wurtzite tin carbide (P6₃mc, No. 186) by DFT (r2SCAN) -> calculated band gap 1.3 eV
GePtS₂Se₂ (P2/m, No. 10) by DFT (PBEsol) -> calculated band gap 0.2 eV
ZnMgO₂ (R3m, No. 160), (112̄0) slab, 6.5 Å film by HSEsol -> ionization energy 6.8 eV
Nb₂PdS₆, two-dimensional crystal by PET-OMAD-S (machine-learned potential) -> formation energy -0.9 eV/atom
SnBa₂ (Pnma, No. 62) by DFT-LDA (remark: doubtful: the gap is so narrow that the bands may be crossed or inverted) -> calculated band gap 0.1 eV
rock-salt cesium fluoride, (110) slab, 12.8 Å film by RPBE -> ionization energy 5.0 eV
diamond cubic silicon, (111) slab, 9.5 Å film, hydrogen-capped by DFT (r2SCAN) -> electron affinity 3.6 eV
face-centered cubic nickel, Zn on a lattice site (Zn_Ni), 6.25% Zn by DFT-LDA -> density of states within about 0.4 eV of the Fermi level 1.507 states/eV per atom, spin polarisation near the Fermi level -49.78 %, net spin moment of the cell 7.416 μB, largest spin moment on one atom 0.497 μB
anti-CdI2-type dititanium oxide (P3̄m1, No. 164), (112̄0) slab, 7.4 Å film by DFT-LDA -> density of states within about 0.2 eV of the Fermi level 0.939 states/eV per atom
Al₂PtIr (P4/mmm, No. 123), neutral Ir-on-Al antisite defect (Ir_Al), 32-atom cell, from the pure elements by PET-OMat-S (machine-learned potential) -> formation energy 2.1 eV
Pb4SnS4Se (I4mm), (100) surface, 8.5 Å film by PET-MAD-S 1.6 (machine-learned potential) -> surface energy 0.2 J/m2
hexagonal vanadium diboride, (112̄0) slab, 4.5 Å film by DFT (PBEsol) -> density of states within about 0.2 eV of the Fermi level 0.517 states/eV per atom